Simulation summary

DFT (r2SCAN) run on ZnSc3AsTe4 (P1) finished: volume per atom = 33.9 Å^3/atom